Simulation summary

Formula & Case & Method & Remark & net spin within the atom's Voronoi cell [electrons] \\
\hline
monoclinic hafnium dioxide & N-Ti pair (Nᵢ–Ti_Hf), charge 0, spin 1/2, about C1 symmetry, nucleus: Ti with 7 O at 1.94 to 2.54 Å and 1 N at 2.04 Å, part of the defect, 2.04 Å from the atom with the most spin & PBEsol on HSE06 geometries & this charge is never the stable one & -0.027 \\